Calculated properties

Formula	Space group	Case	Functional	Remark	Result
amorphous CaMgSi2O6	-	reaction Ca-O + H2O → Ca-OH + H-O of one molecule with one Ca-O bond, at one 2.36 Å bond picked as typical, with the attacked Ca bonded to 6 O, and the leaving O to 1 Si, 1 Mg and 1 Ca at angles of 104° and 129° to the bond, in the product	r2SCAN+rVV10	a learned potential made the glass; other bonds change too; the attacked bond doesn't fully break	d(Ca–O) between the attacked and leaving atoms 2.67 angstrom; interatomic distance from the attacked Ca center to the O of the reacting molecule 2.39 angstrom; internuclear distance r from the transferred H to the O of the attacking molecule 3.12 angstrom; separation between the departing oxygen and the hydrogen being transferred 1.01 angstrom
gas-phase ion-pair formation e⁻ + phenol → Ph⁺ + OH⁻ + e⁻	-	-	PBE0-D3(BJ)//ωB97X-D3(BJ)	not checked against measurements	thermodynamic threshold (T = 0 K) 11.35 eV
elementary step CH₃CH* → CH₃* + CH* over the Si termination of C49-TiSi₂(021) indexed with a < c < b	-	-	rev-vdW-DF2	this method missed its lab check	intrinsic activation energy of the surface step, from the adsorbed reactant 1.74 eV
Si₀.₅Ge₀.₅(100)(2×1) with two H per dimer (one on each atom)	-	etch step (*Ge)(*GeH)(*Si)SiH + H2O(g) → (*Ge)(*GeH)SiH(OH) + *SiH (H2O breaking the Si-Si back bond), reacting Si initially bonded to H (1.49 Å), Si (2.36 Å), Ge (2.40 Å) and Ge (2.45 Å), breaking the 2.36 Å bond, cell area 1.22 nm²	HSE06-D3(BJ)//r2SCAN+rVV10	its k-points omit Γ, so the gap may be too wide; one random arrangement of the alloy	calculated gap between the highest occupied and lowest unoccupied levels of the thin slab before reaction, including surface states 2.07 eV; slab HOMO energy vs. vacuum before the reaction step -5.27 eV; vacuum-aligned LUMO level of the starting slab -3.20 eV; calculated energy gap Eg of the thin slab with its surface states at the transition state 1.93 eV; calculated band gap of the thin slab with adsorbed products, including surface states 2.16 eV
bare Mo(110) slab	-	reacted SiH2I2 (split into Si (on Mo), 2 × H (on Mo) and 2 × I (on Mo)), surface concentration Γ = 0.89 nm⁻²	r2SCAN on r2SCAN+rVV10 geometries	other products may be lower	work function after adsorption 4.33 eV
OH-terminated amorphous HfO₂ (6.7 OH nm⁻²)	-	tetrakis(dimethylamido)hafnium adsorbed on a full inhibitor layer of CF3COOH (bound by CF3COOH + OH* → C2O2F3* + H2O; 4.2 per nm²), less one molecule per cell,, 1.19 nm² surface unit cell	transition-state theory on r2SCAN+rVV10	not checked against measurements; one patch of a glass that a learned potential made; with estimated vibrations	Arrhenius activation energy for molecular desorption (250 °C) 0.84 eV; log10 of the pre-exponential factor for molecular desorption in s⁻¹ at 250 °C 19.1; log10 of the rate coefficient for molecular desorption in s⁻¹ at 150 °C 9.1; log10 of the rate coefficient for molecular desorption in s⁻¹ at 250 °C 11.0; log10 of the rate coefficient for molecular desorption in s⁻¹ at 350 °C 12.3
free-standing wurtzite (P6_3mc) ZnO(11-20) slab with 10 cation layers	-	2 F in place of one O, substitution density 1 per 29 Å² on each surface	one-shot HSE06 on r2SCAN+rVV10 orbitals and geometries	not checked against measurements	surface energy per unit area (mean of both faces, relative to the crystal and free HF and H2O at 0 K) 0.45 J m⁻²; energy relative to the bulk wurtzite (P63mc) phase and free HF and H2O at 0 K 82.2 meV per cation; reaction energy ΔEr of the pristine film with HF, releasing H₂O, per O replaced by 2 F (negative if favourable) -1.066 eV; change in ionization potential relative to the bare film (from the bulk VBM, averaged over both surfaces) 0.30 eV
orthorhombic (oIII, Pca2_1) HfO₂ with 1.56% of its oxygen sites left vacant without charge compensation	-	(001)-oriented film, +2% biaxial strain, Hf₃₂O₆₃ supercell	DFT (LDA)	not checked against measurements	lattice constant a 5.285 angstrom; lattice parameter b 5.076 angstrom; lattice parameter c 4.922 angstrom
amorphous-phase SiO₂	-	one CO2 molecule, at the bottleneck of one simulation cell, within a ring of 9 Si and 9 O, centered 2.2 Å from the nearest atom of the unperturbed glass, shortest contact C···O 2.49 Å	r2SCAN on r2SCAN+rVV10 geometries	not checked against measurements; a learned potential made the glass	percolation barrier for permeation through the glass, measured from the free gas 0.83 eV; diffusion activation energy ED (maximum along the most favourable pathway through the glass, measured from the most stable site) 1.01 eV
gaseous MoCp2Me2	-	name: bis(cyclopentadienyl)dimethylmolybdenum	binary-encounter-Bethe (BEB) theory on Hartree-Fock orbitals with an ωB97M-V threshold	not checked against measurements; Hartree-Fock's electronic state may differ from DFT's	total electron ionization cross section at 8 eV 0.628 Å²; total electron ionization cross section at 10 eV 1.60 Å²; total electron ionization cross section at 12 eV 3.78 Å²; total electron ionization cross section at 15 eV 7.24 Å²; total electron ionization cross section at 20 eV 14.3 Å²; total electron ionization cross section at 30 eV 24.4 Å²
CaGaSn	P6₃/mmc	r2SCAN-optimized geometry	HSE06 + Boltzmann transport with a constant mean free path	not checked against measurements	relative resistivity change in a transverse magnetic field (orbital effect, averaged over three axes, B times mean free path of 100 T nm) 1.4 %; relative resistivity change in a transverse magnetic field (orbital effect, averaged over three axes, B times mean free path of 1000 T nm) 82 %; ordinary (orbital) longitudinal magnetoresistance averaged over three axes at a field–mean-free-path product of 100 T nm 0.27 %; ordinary (orbital) longitudinal magnetoresistance averaged over three axes at a field–mean-free-path product of 1000 T nm 4.4 %
amorphous multicomponent oxide with In, Ga and Zn cations in a mole ratio of 1:1:2	-	In atom (with a share of the trapped electrons; neighbours O at 2.07, 2.10 and 2.30 Å; nearest metal In at 2.78 Å; 3.05 Å from the defect) at an O vacancy holding one H (charge -1; as H on metal; the missing O was bonded to 3 In and 1 Zn; nearest metals Zn at 1.9 Å, In at 2.2 Å, In at 2.6 Å, In at 3.1 Å and Zn at 3.7 Å)	DFT-r2SCAN	not checked against measurements; a learned potential made the glass; metals trap two of the electrons, and in HSE06 such forms are almost never as stable as charge +1; includes a lasting rearrangement of the glass; without the cell's charged background, about 0.2 eV higher per unit of positive charge; with the core hole its sign may differ	initial-state In 1s core-level binding energy shift relative to the In average in the defect-free film 0.46 eV; initial-state contribution to the In 1s binding energy shift, referenced to the same atom with no defect present 0.25 eV
HfZrO4	Cmmm	Gd on Zr's site	DD-RSH-CAM	a lower state may be missing; the carriers may be the host's own; a charge may not be stable; this method missed its lab check; 4f levels left out	trap level Et − Ev (+/0) 0.84 eV; trap depth Ec − Et (+/0) 5.61 eV
beta-N₄Si₃	P6₃/m	oxygen–vacancy complex (ON–VN), charge +1, spin 1/2, on the N site with 3 Si at a mean 1.73 Å and the N site with 3 Si at a mean 1.74 Å, about Cs symmetry, nucleus: N with 3 Si at 1.71 to 1.75 Å, 3.6 Å from the atom with the most spin, mean of 2 alike	DFT-HSE06	this charge is never the stable one	a_iso(¹⁴N) 7.68 MHz; axial part b of the ¹⁴N hyperfine interaction (A∥ = a_iso + 2b) 1.22 MHz; ¹⁴N quadrupole coupling constant e²qQ/h -2.31 MHz; nuclear quadrupole coupling asymmetry η 0.22; local spin population from Voronoi analysis 0.022 electrons; atomic s spin population ρs (PAW sphere) 0.003 electrons
amorphous phase of InGaZnO₄ (270 K/ps quench)	-	O atom (bonded to 4 In at 2.15 to 2.21 Å), defect-free, melt-quenched sample 8	HSE06 on r2SCAN geometries	such values missed their lab check; a learned potential made the glass	¹⁷O QCC (C_Q) -1.75 MHz
gas-phase reaction Mo(NEt2)6 → Mo(NHEt)(NEt2)5 + C2H4	-	-	PBE0-D3(BJ)	not checked against measurements; a species has a lower, rearranged form	reaction enthalpy at 298 K 55.8 kJ/mol; reaction entropy at 298 K and 1 bar 190 J/(mol K)
gaseous V(SiH2Cl)Cl3	-	-	ωB97X-D3(BJ)	-	dipole moment μ 0.35 D
polar orthorhombic Hf₀.₅Zr₀.₅O₂ (space group 29) with a cation-site Ce fraction of 12.5%	-	film orientation (111), biaxial strain -2%, alloy model: one Hf₁₄Zr₁₄Ce₄O₆₄ SQS, domain state: single, tensor axes: 1 = long axis, 3 = P direction from the fluorite reference	DFT-PBEsol	not checked against measurements	elastic stiffness constant C44 79 GPa; elastic stiffness constant C55 81 GPa; elastic stiffness constant C66 117 GPa
[In(N₂H₅)(OH)(H₂O)₄]3+ in water	-	octahedral, singlet, ligand bound by 1 amine N, protonated at amine N; ligand, in any protonation state: hydrazine	B3LYP-D4/C-PCM with 12 explicit outer waters	-	In–N(ligand amine) distance (mean) 2.347 angstrom; mean bond length ⟨In–OH⟩ 2.095 angstrom; mean bond length ⟨In–Ow⟩ 2.217 angstrom; no. of H-bonds donated to outer H₂O 11; number of solute–outer water hydrogen bonds with the solute as acceptor 2
the aqueous cleavage of the Si-Ge bond of SiH2(OH)-Ge(GeH3)3 (a cluster model of SiGe) by HF2⁻	-	3 further explicit waters, etchant at 1 mol/L, associative path	PBE0-D3(BJ)/SMD//B3LYP-D4	this method missed its lab check; in ωB97M-V/SMD it lies below a neighboring minimum, so is no barrier from that side; the vibrations don't confirm a saddle	Gibbs energy of the Si–Ge cleavage transition state (TS2) at 25 °C measured from the reactants at infinite separation 36.7 kJ/mol
otherwise clean Si(001)-2×1	-	reaction BH* → B* + H* (decomposition of an adsorbed fragment; the group's H moves to a surface Si atom that is two bonds from its site) bridging the two atoms of one dimer (Si and Si), 2.36 nm² cell	rev-vdW-DF2//r2SCAN+rVV10	not checked against measurements	reaction energy ΔE 0.66 eV
cleavage of the Si–O bond in the Ti silicate model cluster Si(OH)₃-OTi(OH)₃ by aqueous H₃PO₄	-	3 additional explicit H₂O, etchant at 1 mol L⁻¹, associative reaction path	ωB97M-V/SMD//B3LYP-D4	this method missed its lab check; includes the metal's uptake of water; the metal may hold too few waters; forms with a further bridge, which can be much lower, were left out	electronic energy of the product complex relative to the isolated reactants -50.1 kJ/mol
gas-phase dissociative ionization e⁻ + MeCH=NH → HCNH⁺ + CH3 + 2 e⁻	-	parent molecule: ethanimine	B2GP-PLYP-D3(BJ)//ωB97X-D3(BJ)	this method's mean absolute error is over its lab check's limit	thermodynamic threshold (T = 0 K) 10.74 eV
the gas-phase silylation TiF4 + Si2H6 → Ti(SiH3)F3 + SiH3F	-	-	transition-state theory with Eckart tunneling on PBE0-D3(BJ)//ωB97X-D3(BJ)	not checked against measurements	log10 of the high-pressure-limit rate constant (cm³ molecule⁻¹ s⁻¹) at 100 °C -35.3; log10 of the high-pressure-limit rate constant (cm³ molecule⁻¹ s⁻¹) at 200 °C -30.8; log10 of the high-pressure-limit rate constant (cm³ molecule⁻¹ s⁻¹) at 300 °C -27.7; log10 of the high-pressure-limit rate constant (cm³ molecule⁻¹ s⁻¹) at 400 °C -25.6